AuBe [#221]; PBE; density of states within about 0.2 eV of the Fermi level 0.234 states/eV per atom; mean Fermi velocity 13.31 10⁵ m/s; energy relative to the P213 structure -13.86 meV/atom
CuPt-ordered InGaP2 [R3m]; PET-OMat-S (machine-learned potential); lowest optical phonon at the zone centre (negative if imaginary) 57.21 cm⁻¹
Ge₃N₈Si₃ [#5]; MACE-MPA-0 (machine-learned potential); elastic Debye temperature 758.1 K
C₅GeSi₄ [#160], external pressure of 1 GPa; LDA; volume 11.1 Å³/atom
Cd₄HgSe₅ [#156], ε_biax = +2.4% in the (0001) plane; CHGNet 0.3.0 (machine-learned potential); energy relative to the unstrained cell 5.673 meV/atom; mean in-plane stress, positive in tension 1.195 GPa
HfO₈Zr₃ [#111], under biaxial strain of -3% in the (110) plane, other dimensions fixed; PBEsol (remark: without LO-TO splitting); highest zone-center phonon 739 cm-1
Ba₂CdS₆Te [#87], external pressure of 3 GPa; PBEsol; density of states within about 0.2 eV of the Fermi level 0.196 states/eV per atom
AuCl, sheet, biaxial strain ε∥ = +1%; PBE; hole mass (harmonic mean over directions) 0.557 m_e